Computed values

According to HISS, the Cl_O defect in a-In-Ga-Zn-O with a cation ratio of In:Ga:Zn = 2:1:2 (remark: a learned potential made the glass; not checked against measurements) has a site-to-site standard deviation of the oxygen vacancy filling energy (from ½Cl2, charge +2 → +1, E_F at the conduction band minimum) of 0.51 eV.
At the r2SCAN meta-GGA level, amorphous gallium zinc oxide (5:1 Ga:Zn) with one O replaced by N (remark: a learned potential made the glass; not checked against measurements, and a related check on crystals missed) shows a site-to-site standard deviation of the oxygen vacancy filling energy (from ½N2, charge 0 → -1, E_F at the conduction band minimum) of 0.41 eV.